Calculated properties

DFT (LDA) predicts that Sn2Ge3Si3 [R3m] has a volume of 24.3 Å³ per atom.